Calculated properties

Task: estimate the r2SCAN+rVV10 result for a free-standing (111) slab of nonpolar orthorhombic (Pbcn) ZrO2 with 2 cation layers (indices based on a 5.0 × 5.6 × 5.2 Å unit cell, bare surfaces) (remark: not checked against measurements; the Pbcn crystal isn't quite a minimum; it may have no barrier to the lower form; only metastable).
Answer: spacing between cation layers 1 and 2 (counted from the surface, mean of both faces) 3.049 Å

Task: estimate the r2SCAN+rVV10 result for an unsupported 5-cation-layer HfO2 (-111) slab cleaved from the monoclinic P21/c phase (uncovered surfaces, 1×2 periodic cell) (remark: not checked against measurements).
Answer: spacing between cation layers 1 and 2 (counted from the surface, mean of both faces) 3.150 Å and spacing between cation layers 2 and 3 (counted from the surface, mean of both faces) 3.140 Å

Task: estimate the r2SCAN+rVV10 result for a free-standing Hf0.5Zr0.5O2 slab (parent phase: tetragonal P42/nmc, orientation: (112), cation layers: 8) (Miller indices referred to a 3.6 × 3.6 × 5.2 Å cell, alternating Hf and Zr planes, 3 O replaced by NH per 37 Å² cell on each surface) (remark: not checked against measurements).
Answer: spacing between cation layers 1 and 2 (counted from the surface, mean of both faces) 1.552 Å, spacing between cation layers 2 and 3 (counted from the surface, mean of both faces) 1.889 Å, spacing between cation layers 3 and 4 (counted from the surface, mean of both faces) 1.827 Å and spacing between cation layers 4 and 5 (counted from the surface, mean of both faces) 1.792 Å